First-principles data

Crystal  System  Functional  Remark  Result
dried amorphous SiO2 surface with strained, exposed Si and a free OH density of 1.4 nm⁻²  Cl atom (in Cl5Ta; bonded to Ta; Cl-Ta 2.26 Å) of reacted TaCl5 (inserted into a surface Si-O bond), adsorbed at a surface density of 0.69 × 10¹⁴ per cm²  HSE06 ΔSCF on r2SCAN+rVV10 geometries  not checked against measurements; one small patch, and a learned potential made the glass; the surface is metastable, as it has a lower form; other products may be lower  core-level Cl 2p3/2 binding-energy shift (relative to Cl bonded to Ta in gaseous TaCl5, the mean over its unlike such atoms) -0.67 eV
(2×2)-O_hcp/Ru(0001) at θ_O = 0.25  Cl atom (bonded to 3 Ru of the surface) of reacted ClF3 (split into Cl (on Ru) and 3 × F (on Ru)), adsorbed at a surface density of 0.99 × 10¹⁴ per cm²  r2SCAN ΔSCF on r2SCAN+rVV10 geometries  not checked against measurements; other products may be lower  core-level Cl 2p3/2 binding-energy shift (relative to Cl bonded to 3 F in gaseous ClF3, after adding the adsorbate-free surface's work function) -9.09 eV; initial-state part of the Cl 2p3/2 shift (relative to Cl bonded to 3 F in gaseous ClF3, after adding the adsorbate-free surface's work function) -4.91 eV; final-state (screening) part of the Cl 2p3/2 shift (relative to Cl bonded to 3 F in gaseous ClF3, after adding the adsorbate-free surface's work function) -4.18 eV